Simulation summary

We ran PBE0 on Al6Y3In2ScN12 (#157) (remark: doubtful: it includes the strain energy of another functional's geometry) and found that its ΔE_mix vs. P3m1 InYAl2N4 and P3m1 ScYAl2N4 is 0.044 meV per atom.